According to HSE06, a complex of Y substituting for Hf and Nb substituting for Hf in monoclinic HfO2 (charge +1, spin 1/2, about C1 symmetry, nucleus: Hf with 7 O at 2.03 to 2.29 Å, 2.14 Å from the atom with the most spin) has a local spin population from Voronoi analysis of -0.014 electrons, a s-orbital spin population in the atom's PAW sphere of -0.001 electrons, a PAW-sphere p spin population of the atom of -0.001 electrons and a d-projected spin magnetization within the atom's PAW sphere of -0.014 electrons.